With PBEsol ΔSCF on r²SCAN+rVV10 geometries, we obtain for an Al atom (in CH3Al; bonded to C, and to 3 Cu of the surface) of the adsorbed product of the step AlMe2* → AlMe* + Me* (earlier: AlMe3 monomer dissociates at its bond to Me) on Cu(111) (clean surface) (at a coverage of 1.14/nm²) (remark: its lab check passed, but had no case like this; its calibration, in a metal, may not carry over; the product may have lower forms) an EB(Al 2p3/2) (EF = 0, calibrated to one experimental line) of 72.79 eV. Calculations on an O vacancy near the interface between amorphous SiO2 and monolayer MoS2, SiO2 on top (3.2 Å into the amorphous SiO2 from interface 1, total charge 0, reaction: Si-Si + H2 → Si-H + H-Si) with HSE06+D3(BJ) (remark: one path at one site in one model; may include a change elsewhere in the stack; not checked against measurements) yield a barrier for the forward reaction of 2.28 eV, a backward barrier of 3.10 eV and an energy change of the reaction (products minus reactants) of -0.83 eV. Calculations on Ni substituting for Cu at the Σ5 (310)[001] symmetric tilt grain boundary in θ-CuAl2 (number of solute atoms per unit GB area = 1.1 nm⁻²) with r²SCAN + Landauer transport (remark: this method missed its lab check on pure metals' clean boundaries; may include another fault beside the boundary; may not be converged) yield a segregation-induced change in GB specific resistance of 0.012 fΩ m², a Sharvin-corrected specific resistance of 0.514 fΩ m², a ⟨R⟩, average electron reflection probability of 32.2 % and an area-normalized Landauer conductance of 0.6274 ×10¹⁵ S/m². With HSE06 on r²SCAN geometries, we obtain for Rh interstitial in a-MgSiO3 (in charge state +3, EF = (E_VBM + E_CBM)/2, averaged over the most favourable site per cell) (remark: not checked against measurements; a learned potential made the glass) a solution energy relative to an isolated Rh atom of -0.41 eV. Calculations on the reaction Ti* + 4 F* + 2 HCOOH(g) → Ti vacancy + TiF2(HCOO)2(g) + 2 HF(g) at a top Ti atom (originally bonded to 4 O and 2 F) on fluorinated anatase TiO2(101), with 10.3 F per nm² (1.16 nm² cell) with RPBE//r²SCAN+rVV10 (remark: r2SCAN+rVV10 missed its lab check on which materials etch) yield an overall energy of reaction per atom etched of 2.35 eV. With HISS, we obtain for interstitial sodium near the interface between amorphous Al2O3 and the underlying amorphous InGaZnO4 (1.6 Å into the amorphous InGaZnO4 from interface 1, bonded to 4 O at charge +1) (remark: one site in one model; shallow levels aren't counted) a charge state stable throughout the band gap of amorphous InGaZnO4 of 1 e. Calculations on atomic bromine adsorbed on molybdenum (321) with bromine preadsorbed at 7.2 atoms/nm² (cell cross-section 1.11 nm^2) with rev-vdW-DF2 (remark: this method missed its lab check on clean surfaces) yield a binding energy to the surface (negative if bound) of -3.34 eV and an adsorption energy relative to that on the clean surface (positive = destabilized) of 0.91 eV. Calculations on Ta interstitial in a-TiSi (relaxed from the largest voids, site-averaged) with RPBE on r²SCAN geometries (remark: not checked against measurements; a learned potential made the glass) yield a formation energy in the Ta-rich limit (bulk Ta reference) of -0.08 eV.